Computed values

GGA-PBE run on tetragonal HfNbO4 in #115 finished: ρ = 8.452 g/cm³, average nearest-neighbor distance = 2.051 Å, a-axis lattice constant = 3.578 Å, length of lattice vector c = 5.147 Å, ⟨d⟩ from the Nb site to its 4 NNs = 2.042 Å